r2SCAN meta-GGA predicts that Ni incorporated on the Ga sublattice (NiGa) in zinc-blende gallium monophosphide (total magnetic moment 2 μB for q = -1 and 1 μB for q = -2) has a configuration coordinate displacement ΔQ for the -1/-2 transition of 1.88 amu^½ Å and a peak atomic displacement for the -1/-2 charge-state pair of 0.11 Å.

r2SCAN on PBEsol geometries predicts that tin atoms randomly occupying tantalum lattice sites in elemental tantalum (Im-3m, #229) (12.0 defects per 100 lattice sites) has a N(EF) of 0.90 states/(eV atom).

HSE06 hybrid DFT gives an O vacancy near the SiO₂/Si₀.₇₅Ge₀.₂₅(110) interface, Si₀.₇₅Ge₀.₂₅ coherently strained to Si (a-SiO₂ side, 2.6 Å from interface 2, site with 2 Si nearest neighbors) (remark: one site in one model; a metastable level; the carrier is trapped on other atoms nearby; its rebonding leaves an atom further out short of a bond; this method missed its lab check) a vertical charge transition level above the Si₀.₇₅Ge₀.₂₅ VBM (charge +1 → +2) of -0.16 eV, a lattice relaxation energy following the vertical +1 → +2 transition of 0.16 eV and a configuration coordinate displacement ΔQ for the +2/+1 transition of 2.4 amu^½ Å.

HSE06 hybrid DFT gives Si incorporated on the Al sublattice (SiAl) in theta-aluminum(III) oxide (on Al bonded to 4 O at 1.77 Å on average, magnetization 0 μB per cell at charge +1 and 1 μB per cell at charge 0) (remark: one charge is never the lowest (negative U)) a configuration coordinate displacement ΔQ for the +1/0 transition of 2.32 amu^½ Å and a peak atomic displacement for the +1/0 charge-state pair of 0.23 Å.

LAK on r2SCAN geometries predicts that an O atom (bonded to 3 Ga; 2.96 Å from the defect) at interstitial H (charge -1; as a hydroxyl; nearest metals Ga at 2.6 Å, In at 2.7 Å, Ga at 2.8 Å, Ga at 3.1 Å and Ga at 3.2 Å) in indium gallium oxide (amorphous, 1 In per 5 Ga) (remark: such values missed their lab check; a learned potential made the glass; metals trap two of the electrons, and in HSE06 such forms are almost never as stable as charge +1; includes a lasting rearrangement of the glass) has an oxygen-17 quadrupolar coupling C_Q of 5.98 MHz.

rev-vdW-DF2 predicts that the reaction Rh(acac)(cod)* + O* → Rh(CH3C(O)CHC(CH2)O)(cod)* + OH* on Rh(211) (acac: acetylacetonate, cod: 1,5-cyclooctadiene) (remark: this method puts whole depositions too far uphill) has a ΔE of reaction with adsorbates at infinite separation of -0.64 eV.

HSE06 band edges on the r2SCAN+rVV10 line-up gives a ferroelectric Pca2_1 Hf₀.₅Zr₀.₅O₂(001) film sandwiched between Ti-terminated TiN(111) electrodes under short-circuit conditions (t = 8 cation planes, cation-ordered alloy, rock-salt TiN strained to lattice-match the film, sharp single-domain model, P measured from the cubic fluorite phase, Nb substituted for the electrode metal in its first plane at the top interface, P directed toward the top interface) (remark: this method missed its lab check) an n-type Schottky barrier with polarisation pointing away from the interface of 1.45 eV, an electron SBH at the interface on the head side of the polarization vector of 2.25 eV, a φBp at the interface where P points from the electrode into the film of 4.34 eV and a Φp (P pointing toward the interface) of 3.53 eV.

GGA-PBEsol gives the band of the Ge-C stretch of CH3 bonded to Ge (mixed with the twist of GeH2 bonded to C and Si; 2 modes per cell) at the reacting site after the step GeH3CH3(g) → GeH2CH3* + H* (at the two atoms of one dimer (bare Si and bare Si)) on pristine Si(001)(2×1) (cell area 2.4 nm²) (remark: not checked against measurements; the product may have lower forms; rough, from few k-points) an absolute IR intensity A per cell (E ∥ surface, both directions summed) of 33 km/mol.

LAK on r2SCAN geometries predicts that the F-43m AlAs host with sulfur incorporated at 1.56% of the arsenic lattice positions (3.4×10²⁰ cm⁻³) (neutral dopants arranged periodically, fixed undoped r2SCAN cell, without spin-orbit interaction) (remark: the same calculation in HSE06 missed its lab check) has a calculated electron-induced band gap change in the pristine host (jellium model, equal carrier density) of 0.000 eV, an optical effective mass m*_opt of the dopant-free host with as many extra electrons and a uniform neutralizing background of 0.404 m₀ and an unscreened plasma frequency of the undoped host with the same number of electrons in a jellium background of 1.08 eV.

r2SCAN+rVV10 predicts that the etch step CHF3(g) → CF2 (near the surface, with no covalent bond to it) + F (on 2 Ga) + H (on 1 O) (CHF3 breaking its C-F bond) on unpassivated β-Ga₂O₃ (010) surface (1.37 nm² surface cell) (remark: other bonds change too; the surface is metastable, as it has a lower form; charges from the smooth valence density) has a transition-state Bader charge q of the reacting gallium atom of 1.92 e, a transition-state Bader charge q of the reacting oxygen atom of -1.24 e, a transition-state Bader charge q of the reacting carbon atom of 1.42 e and a transition-state Bader charge q of the reacting fluorine atom of -0.70 e.

r2SCAN on r2SCAN+rVV10 geometries gives a Si atom (in a molecule with no bond to the surface; bonded to O and 3 C) of intact adsorbed SiMe3(OH) on α-cristobalite SiO₂(101) slab with single (Q3) silanols at a coverage of 4.9 nm⁻² (adsorbed at a surface density of 0.61 × 10¹⁴ per cm²) a Bader atomic charge q(Si) in the electronic ground state of 2.89 e, an atoms-in-molecules (AIM) charge on Si with the core vacancy present and its charge counted of 2.18 e and a core-hole-induced increase in the adsorbate's Bader electron count (overestimates CT) of 0.06.

HISS predicts that a pair made of N incorporated on the O sublattice and Sn incorporated on the Ga sublattice (NO–SnGa) in indium gallium zinc oxide (P2/m, #10) (cation-ordered structure, O site coordinated by 2 Ga + 2 Zn, average distance 2.03 Å, total magnetic moment 1 μB for q = +1 and 0 μB for q = 0, metastable configuration for q = 0) (remark: such values missed their lab check) has a vertical PL energy, conduction band electron captured by the defect at q = +1 of 0.75 eV, a vertical photoionization energy for electron emission from charge state 0 of 3.26 eV, a vertical emission energy for recombination of a valence band hole with the defect in charge state 0 of 0.79 eV and a vertical excitation energy from the VBM to the defect level, initial charge state +1 of 3.29 eV.

rev-vdW-DF2 predicts that the band of the umbrella of CH3 bonded to C (mixed with the wag of CH2 bonded to C and N; one mode per cell) at the reacting site after the step Ge-H* + Hf(NEtMe)4 → Ge-NEtMe* + HfH(NEtMe)3 on H–Ge(100)(2×1) with one Ge–H bond per dimer atom (cell area 1.3 nm²) (remark: the product may have lower forms) has a harmonic frequency of 1348 cm⁻¹.

PBEsol ΔSCF on r2SCAN+rVV10 geometries gives an N atom (in H7NSi3; bonded to 3 Si) of reacted trisilylamine (split into H7NSi3 (on N) and 2 × H (on Al)) on bare, unpassivated (10-10) AlN (adsorbed at a surface density of 1.08 × 10¹⁴ per cm²) (remark: its lab check passed, but had no case like this; other products may be lower) a N 1s core ionization energy (relative to the vacuum level of the surface with no adsorbate, calibrated using one experimental peak) of 403.13 eV and a XPS chemical shift of N 1s from the substrate component of 1.78 eV.

BEEF-vdW on rev-vdW-DF2 geometries gives an ordered monolayer of the amine C6H7N (R-NH2 → RNH2*, R = phenyl) on bare tetragonal SrTiO3(001), TiO2-ended (2.2 molecules per square nanometre, with 2 in the computational cell) (remark: not checked against measurements) a reaction energy per molecule relative to the uncoated surface and gas-phase molecules (negative = favorable) of -1.01 eV.

rev-vdW-DF2 gives AlH(CH₃)₂* → Al(CH₃)₂* + H* on the Al-terminated Al₃Ti(110) surface with 8.6 CH₃/nm² preadsorbed (surface cell area 1.4 nm²) (remark: this method puts whole depositions too far uphill; an adsorbed state may be short-lived; the layer rearranges into a lower form than its reference; the surface itself rearranges; the layer has a lower arrangement that the search missed; the layer is metastable) a ΔE of reaction with adsorbates at infinite separation of 1.56 eV.

LAK with a full core hole on r2SCAN geometries gives an O atom (neighbours Ga at 1.85 Å (which has 4 O), Ga at 1.89 Å (4 O), In at 2.45 Å (5 O)) in amorphous In-Ga oxide (In:Ga = 1:2) (defect-free, quenched sample 8, 1 eV broadening, energy scale calibrated to ZnO's measured peak) (remark: not checked against measurements; a learned potential made the glass) a X-ray absorption cross-section σ at O K-edge peak 1 of 3 of 1.21 Mb, a σ_peak (O K-edge, 2nd of 3 peaks) of 0.97 Mb and an absolute height of the 3rd of 3 oxygen K-edge absorption peaks of 0.40 Mb.

rev-vdW-DF2 predicts that one fluorine atom adsorbed on a 1T-phase ZrS₂ monolayer (remark: not checked against measurements) has an E_ads (vs. isolated atom, negative = bound) of -2.996 eV.

RPBE//rev-vdW-DF2 gives AlI₃* → AlI₂* + I* on Al/Sc-terminated Al₃Sc(111) with 4.3 preadsorbed N(CH₃)₂ per nm² (surface cell area 1.16 nm²) (remark: an adsorbed state may be short-lived; the layer rearranges into a higher form than its reference, and a lower one may exist; the reactant is unbound in this method, so this means little) a transition-state energy relative to the adsorbed reactant of 0.93 eV.

rev-vdW-DF2 predicts that RuCl₂(CO)₃(ads) on Al-precovered Ru(0001) with an Al areal density of 13.2 × 10^14 cm⁻² (surface cell area 1.59 nm²) (remark: an adsorbed state may be short-lived; it may split as it lands; the search may have missed a lower arrangement of the layer) has a shortest Ru-Al distance (adsorbate Ru, surface Al) of 2.68 Å, a shortest C-Al distance (adsorbate C, surface Al) of 2.09 Å, a shortest O-Al distance (adsorbate O, surface Al) of 1.85 Å, a shortest Cl-Al distance (adsorbate Cl, surface Al) of 2.23 Å, a max. Ru-C bond length (adsorbate) of 1.94 Å and a max. C-O bond length (adsorbate) of 1.31 Å.

PBEsol ΔSCF on HSE06 geometries gives an added P atom (bonded to 3 O at 1.63 to 1.64 Å; 5.9 Å into the amorphous SiO2 from the interface) at a Si dangling bond (backed by three O) with P in place of the Si (charge 0; 5.9 Å into the amorphous SiO2 from the interface) in a stack of nitrided Si(001)/SiO₂ stack (remark: atoms' shifts narrowly missed their lab check; one small model of the interface; a final state kept from drawing electrons into an empty level) a P 2p3/2 BE (vs. Si VBM, calibrated to one measured peak) of 133.10 eV.

r2SCAN with HSE06 band edges + a polaron self-interaction correction predicts that Be on Si's site in ZrSiO4 (I41/amd) (remark: a charge may not be stable; the host's gap may be too narrow; the carriers probably lie mostly on the host's atoms) has an E(2−/−) - E_VBM of 1.82 eV and an E_CBM - E(2−/−) of 4.62 eV.

HSE06 on r2SCAN geometries predicts that an O atom (neighbours Ga at 1.84 Å (which has 4 O), Ga at 1.85 Å (3 O), Zn at 1.95 Å (4 O); 2.91 Å from the defect) at an O vacancy with one H 2.5 Å away (charge 0; as H on metal; the missing O was bonded to 1 In, 1 Ga and 2 Zn; the metals nearest to the vacant site are Ga at 1.8 Å, Zn at 2.1 Å, In at 2.4 Å, Zn at 2.5 Å and Ga at 3.3 Å) in amorphous In-Ga-Zn-O (In:Ga:Zn = 1:1:4) (remark: a learned potential made the glass; this form is never the stable one in HSE06) has an integrated s spin density within the atom's PAW sphere of 0.004 electrons and a l = 1 projected spin population in the atom's PAW augmentation sphere of 0.058 electrons.

LDA on r2SCAN+rVV10 geometries predicts that a shorted capacitor of polar (Pca21) Hf0.5Zr0.5O2 (111) between Pt(111) electrodes (6 cation planes thick, ordered alloy, fcc Pt strained to fit the film, abrupt single-domain model, polarization counted from cubic fluorite, with Si in place of all the outermost cations at its top interface, at the bottom electrode) (remark: the same calculation in r2SCAN+rVV10 missed its lab check; an electrode reconstructed; rough, as the potential in the film isn't linear; includes any change in the interface's bonding) has an electron barrier with polarization pointing away from the electrode minus that with it pointing toward the electrode of -0.21 eV.

r2SCAN meta-GGA gives a Zn atom (with a share of the trapped electrons; neighbours O at 1.93, 2.00 and 2.01 Å; nearest metal In at 2.52 Å; 1.86 Å from the defect) at an O vacancy (charge 0; the missing O was bonded to 3 In and 1 Zn; nearest metals In at 1.7 Å, Zn at 1.9 Å, In at 2.5 Å, In at 2.6 Å and In at 3.2 Å) in amorphous In-Ga-Zn-O (In:Ga:Zn = 2:1:3) (remark: a learned potential made the glass; includes a lasting rearrangement of the glass) a change in atomic-sphere s occupancy Δns (same atom, with the defect minus without) of 0.08.

r2SCAN meta-GGA gives an interface-adjacent O vacancy for o-HfO₂(100) on a-Al₂O₃ (2.1 Å from interface 2 on the orthorhombic HfO₂ side, site coordinated by 3 Hf) (remark: one site in one model; shallow levels aren't counted) a favored charge state at EF = EV of orthorhombic HfO₂ of 2 e and a stable charge state (EF at CBM of orthorhombic HfO₂) of -2 e.

GGA-PBEsol gives Cl solute atom at a CSL interface of Cu(111) and Mo(110) (A = 1.11 nm² per solute, coincidence lattice of 10:8 surface meshes, azimuthal rotation 5.3°, Mo strained by 0.3% and -1.7%) (remark: not checked against measurements; an idealized interface, with no sites tried inside the Mo) an E_seg,min (from a bulk Cu substitutional site, negative if bound) of -0.52 eV.

HSE06 hybrid DFT gives Na on C's site in C (Fd-3m) (net spin 2 μB at charge -1 and 1 μB at charge -2) (remark: the spin is unsure; such energies were too low in their lab check) a vertical PL energy, conduction band electron captured by the defect at q = -1 of 1.14 eV, a vertical photoionization energy for electron emission from charge state -2 of 1.33 eV, a vertical emission energy for recombination of a valence band hole with the defect in charge state -2 of 3.96 eV and a vertical excitation energy from the VBM to the defect level, initial charge state -1 of 4.16 eV.

LAK on r2SCAN geometries gives an O atom (bonded to 2 Ga and 1 Zn; 3.83 Å from the defect) at interstitial H (charge -1; as H on metal; nearest metals Zn at 1.7 Å, Ga at 1.7 Å, Zn at 2.8 Å, Ga at 3.1 Å and Ga at 3.1 Å) in amorphous Ga-Zn oxide (Ga:Zn = 5:1) (remark: such values missed their lab check; a learned potential made the glass; usually not the lowest form at this charge) an oxygen-17 quadrupolar coupling C_Q of 5.46 MHz.

rev-vdW-DF2 gives a ZrSSe (Se-Zr-S from the bottom) on HfSe₂ bilayer in AbC CbA stacking (site order bottom to top, uppercase = anion, coherently strained layers) (remark: not checked against measurements) an electrostatic potential of the top vacuum region relative to the bottom one of 16.0 mV.

optB88-vdW//rev-vdW-DF2 gives the reaction Si2Cl6* → SiCl2SiCl3* + Cl* on Si-terminated NiSi2(111) precovered with 5.2 CO per nm² (1.15 nm² cell) (remark: the same calculation in rev-vdW-DF2 missed its lab check on clean surfaces' barriers; the surface itself rearranges) a transition-state energy relative to the adsorbed reactant of 0.88 eV, a transition-state level on the energy profile, with the gas-phase reactant as zero of 0.03 eV and a coverage-induced shift of the transition-state energy from its clean-surface value, both relative to the gas phase of 0.04 eV.

B3LYP-D4/C-PCM gives HF/H₃O⁺ etching of the Si–O bond of SiF₂–O in the cyclic cluster SiF₂O(SiH₂O) modelling strained SiO₂, in aqueous solution (associative mechanism, 3 additional explicit waters, preformed etchant complex at 1 mol/L) (remark: this method missed its lab check; rough, as its top isn't a saddle) a free energy rise between the two structures that determine the ωB97M-V barrier (25 °C) of 23.6 kJ mol⁻¹.